[DFT (LDA)] BiSb3S6, two-dimensional (2D) nanosheet (remark: doubtful: the cells may differ in a second way, such as a distortion that only some of them made, so their differences needn't come from the stated change): calculated smallest direct gap = 1.426 eV
[GW (G0W0@PBE)] Ca2AsCl (space group P3m1), +3% biaxial strain in the (0001) plane: calculated smallest direct gap = 2.739 eV
[DFT-r2SCAN] ordered Mg0.75Zn0.25O (space group R-3m): calculated smallest direct gap = 3.845 eV
[DFT-PBE] BaMgSeTe (space group R3m): calculated smallest direct gap = 1.666 eV
[TPSS] GeSi6 (space group R3m), +2% (0001) biaxial strain, out-of-plane dimension fixed: calculated smallest direct gap = 1.074 eV
[DFT-PBEsol] WSe2, sheet, +1% biaxial strain in its plane: calculated smallest direct gap = 1.560 eV
[r2SCAN+D3(BJ)] Cd6S3SeTe2 (space group P3m1), uniaxial [11-20] strain of +1.5%: calculated smallest direct gap = 0.253 eV
[DFT-PBEsol] ordered Zr0.75Hf0.25O2 (space group P-4m2), constrained to the Zr3TiO8 lattice: calculated smallest direct gap = 4.161 eV